Computed values

## Li2GdIO6 (R-3)
r²SCAN shifted to the HSE06 gap results
RI (long-wavelength limit): 1.84
high-frequency dielectric constant: 3.37
refractive index n (λ = 589 nm): 1.86
static electronic birefringence: 0.034
Δn(589 nm): 0.036
Abbe number: 45

## ZnCoPu2O8 (Cmmm)
r²SCAN+U shifted to the HSE06 gap results
RI (long-wavelength limit): 2.69
high-frequency dielectric constant: 7.22
static electronic birefringence: 0.929
Δn(589 nm): 0.898
direct-transition absorption onset at α = 1 × 10⁴ cm⁻¹: 1.99 eV
theoretical energy difference ΔE (absorption onset minus band gap): 0.10 eV

## C12H10Cl3NO3S (P2_1/m)
r²SCAN+rVV10 shifted to the HSE06 gap results
RI (long-wavelength limit): 1.77
high-frequency dielectric constant: 3.14
refractive index n (λ = 589 nm): 1.81
static electronic birefringence: 0.403
Δn(589 nm): 0.453
Abbe number: 25

## Sr2RhIrO8 (P-1)
r²SCAN shifted to the HSE06 gap results
RI (long-wavelength limit): 2.75
high-frequency dielectric constant: 7.55
refractive index n (λ = 589 nm): 3.14
static electronic birefringence: 0.700
Δn(589 nm): 1.429
direct-transition absorption onset at α = 1 × 10⁴ cm⁻¹: 1.19 eV